Simulation summary

compound	symmetry	theory	remark	E_form [eV atom⁻¹]
LuNi2B2C	I4/mmm	GGA-PBE	doubtful: it includes the strain energy of another functional's geometry	-0.5
RuWSi	#189	GGA-PBE	-	-0.2
AlInScN₃	#156	AM05	doubtful: it includes the strain energy of another functional's geometry	-1.1
MgZnTe2	Cm	r²SCAN	doubtful: it includes the strain energy of another functional's geometry	-0.8
ScSbSTe₂	#160	PBE+D3(BJ)	-	-0.8
Co₆TaTi	#123	PET-OMat-S (machine-learned potential)	-	-0.3
Ir₆ReV	#187	PET-OMat-S (machine-learned potential)	-	-0.4
Sc₂CaSi₂	#99	WC	doubtful: it includes the strain energy of another functional's geometry	-0.3